Computed values

Within r2SCAN, NiAl (Pm-3m) (in shear on (110) along [1-11], other stresses relaxed) is found to have a strain normal to the plane (at 1.4% shear strain) of 0.0 %, a strain normal to the plane (at 3.5% shear strain) of 0.2 %, a strain normal to the plane (at 7% shear strain) of 0.5 %, a strain normal to the plane (at 10.5% shear strain) of 0.9 %, a strain normal to the plane (at 14% shear strain) of 1.4 % and a strain normal to the plane (at 17.5% shear strain) of 1.9 %. polar orthorhombic (Pca21) Hf0.5Zr0.5O2 with Mg on 6.25% of the cation sites and compensating vacancies on 3.12% of the O sites ((001) film at -2% biaxial strain, one quasi-random Hf15Zr15Mg2O62 cell) was studied in LDA (remark: not checked against measurements), where its lattice constant a equals 5.063 Å, its lattice constant b equals 4.902 Å and its lattice constant c equals 5.097 Å. Within PBE0-D3(BJ)//ωB97X-D3(BJ), gaseous NiClBr (name: bromochloronickel) (remark: not checked against measurements) is found to have a vertical ionization energy of 10.65 eV and an adiabatic electron affinity of 2.87 eV. Within HSE06, oxygen vacancy near the a-SiO$_2$/a-InGaZnO$_4$ interface (mixed In/Zn coordination (2 In, 2 Zn), 6.3 Å inside a-InGaZnO$_4$ from interface 2) (remark: one site in one model) is found to have a net spin moment (charge state 0) of 0.00 μB and a shortest distance across the vacancy, Zn-Zn (charge state 0) of 2.66 Å. Zn on La's site in hexagonal La2O3 (P-3m1) (net spin 3 μB at charge +2 and 2 μB at charge +1) was studied in r2SCAN (remark: the same atoms are lower as another defect; the spin is unsure; one charge would lose its carrier to a band; the host also self-traps holes; such energies were too low in their lab check), where its vertical photoionization energy (hole release from charge +2) equals 0.63 eV. Within r2SCAN, B solute at the Ir Σ5(210)[001] STGB (fcc) (interstitial solute, areal density 6.05 nm⁻²) (remark: the solute changed the boundary's structure) is found to have a shortest B-Ir distance of 2.06 Å, a Bader charge of the B solute of 0.41 e and an expansion normal to the boundary, relative to the clean one of 0.29 Å. The O atom (of those within 4 Å) whose 1s level changes most at an O vacancy holding one H (charge -1; with two electrons trapped on metals) in amorphous In-Ga-Zn oxide (In:Ga:Zn = 1:3:2) was studied in HSE06 ΔSCF on r2SCAN geometries (remark: not checked against measurements; a learned potential made the glass; some sites may ionize in a larger cell; some sites aren't minima in HSE06; some sites include a lasting rearrangement of the glass; most sites are probably less stable than at charge +1), where its scatter (1σ) of the core-level O 1s binding-energy shift (over 17 sites) equals 0.48 eV. a single Al interstitial in low-density amorphous SiO$_2$ (midgap Fermi level) was studied in r2SCAN (remark: not checked against measurements; the glass is a bond-switching model; a higher charge may be more stable), where its most stable charge state equals 1 e.